{"formula": "a free-standing (101) film of 5 cation layers cut from tetragonal (P42/nmc) ZrO2", "case": "indexed on a 3.6 × 3.6 × 5.2 Å cell, with 4 × (O replaced by NH) on each face per 45 Å² cell", "xc": "r²SCAN+rVV10", "remark": "not checked against measurements; sensitive to the arrangement of H", "mean d(M–O_4c) on the higher-E_vac face [Å]": 2.20, "mean net atomic charge from Bader analysis for oxygen bonded to 4 cations at the surface with the higher vacuum energy level [e]": -1.36}